Computed values

* CaIn2Se4 (space group Cmcm): r2SCAN+rVV10 electron density of states mass 0.55 m_e, effective density of conduction states at 300 K 1e+19 per cm³, distance to the next conduction band 1.75 eV, hole mass 1.0 m_e, hole density of states mass 1.9 m_e, effective density of valence states at 300 K 6.6e+19 per cm³
* CsNaNbBr6 (space group P-31c): r2SCAN+rVV10 electron density of states mass 3.1 m_e, effective density of conduction states at 300 K 1.4e+20 per cm³, distance to the next conduction band of its spin 0.00 eV, distance to the conduction bottom of the other spin 0.45 eV, hole mass 5.9 m_e, hole density of states mass 3.0 m_e